Simulation summary

Within r2SCAN with semicore states, an In atom (bonded to 4 O at 2.01 to 2.17 Å) in low-density non-crystalline InGaZnO$_4$ (mass density 5.24 g/cm³) (defect-free, quenched sample 2) (remark: such values missed their lab check, which had only other elements; a learned potential made the glass) is found to have a ¹¹⁵In quadrupolar coupling constant C_Q of 300 MHz.